Simulation summary

| Compound | Space group | Method | Remark | Energy required to release solid zinc in the random-phase approximation [eV per Zn atom] |
|---|---|---|---|---|
| hexagonal Zn2AuInO4 | P-6m2, #187 | the RPA on a reaction (on r2SCAN's orbitals, with some energies from r2SCAN) | with the correction of another form of a product | 3.26 |